Computed values

α-cristobalite SiO2(101) with 4.9 single silanols per nm², reaction O-H* + SiCl4 → O-SiCl3* + HCl (first ligand exchange), 1.63 nm² cell by transition-state theory on HSE06-D3(BJ)//r²SCAN+rVV10 (remark: r2SCAN+rVV10 missed its lab check on barriers) => log10 of the number of barrier crossings per second per free site from the gas at 1 Torr, 100 °C -5.1, log10 of the number of barrier crossings per second per free site from the gas at 1 Torr, 200 °C -3.9, log10 of the number of barrier crossings per second per free site from the gas at 1 Torr, 300 °C -3.0, log10 of the number of barrier crossings per second per free site from the gas at 1 Torr, 400 °C -2.5, log10 of the rate constant in s⁻¹ from the adsorbed state at 100 °C -0.1, log10 of the rate constant in s⁻¹ from the adsorbed state at 200 °C 2.3
H-terminated Si(100)-(2×1), one H per dimer atom, etch step (*Si)2(*SiH)GeF + HF(g) → (*Si)2GeF2 + *SiH2 (HF breaking the Ge-Si dimer bond; Ge in place of the reacting Si atom), periodic surface cell, 1.18 nm² in area by transition-state theory on RPBE//r²SCAN+rVV10 (remark: r2SCAN+rVV10 missed its lab check on barriers) => common logarithm of the reaction frequency per free site in s⁻¹ at 25 °C, gas supplied at 1 Torr -19.6, common logarithm of the reaction frequency per free site in s⁻¹ at 250 °C, gas supplied at 1 Torr -9.8, common logarithm of the reaction frequency per free site in s⁻¹ at 600 °C, gas supplied at 1 Torr -4.5, log10 of the rate constant (s⁻¹) from the adsorbed state at 25 °C -12.1